{"compound": "gas-phase dissociation LaCl3(py) → LaCl3 + pyridine", "system": "py: pyridine", "method": "B2GP-PLYP-D3(BJ)//ωB97X-D3(BJ)", "remark": "not checked against measurements", "energy required to break the bond at T = 0 K [eV]": 1.52}
{"compound": "gas-phase dissociation SiF2(OSiMe3) → SiF(OSiMe3) + F", "method": "CCSD(T)//ωB97X-D3(BJ)", "remark": "not checked against measurements", "energy required to break the bond at T = 0 K [eV]": 4.58}
{"compound": "gas-phase dissociation La(NMe2)2(OH) → La(NMe2)2 + OH", "method": "B2GP-PLYP-D3(BJ)//ωB97X-D3(BJ)", "remark": "not checked against measurements", "energy required to break the bond at T = 0 K [eV]": 5.14}
{"compound": "gas-phase dissociation Pd(MeCp)(allyl) → Pd(allyl) + MeCp", "method": "ωB97M-V//ωB97X-D3(BJ)", "remark": "not checked against measurements", "energy required to break the bond at T = 0 K [eV]": 2.98}
{"compound": "gas-phase dissociation NiCl2(tmeda) → NiCl(tmeda) + Cl", "system": "tmeda: tetramethylethylenediamine", "method": "ωB97M-V//ωB97X-D3(BJ)", "remark": "not checked against measurements", "energy required to break the bond at T = 0 K [eV]": 3.70}
{"compound": "gas-phase dissociation YCp2(SH) → YCp(SH) + Cp", "method": "ωB97M-V//ωB97X-D3(BJ)", "remark": "not checked against measurements", "energy required to break the bond at T = 0 K [eV]": 4.73}
{"compound": "gas-phase dissociation Cu(nacnac)(SMe2) → Cu(nacnac) + Me2S", "system": "nacnac: N,N'-dimethyl-2,4-pentanediiminato", "method": "PBE0-D3(BJ)//ωB97X-D3(BJ)", "remark": "not checked against measurements", "energy required to break the bond at T = 0 K [eV]": 1.02}
{"compound": "gas-phase Fe(C6H6)(C4H6) fragmentation yielding Fe(C4H6) and C6H6", "system": "ligand: butadiene", "method": "r2SCAN-D4//ωB97X-D3(BJ)", "remark": "not checked against measurements; the double hybrid and the other functionals disagree", "energy required to break the bond at T = 0 K [eV]": 2.35}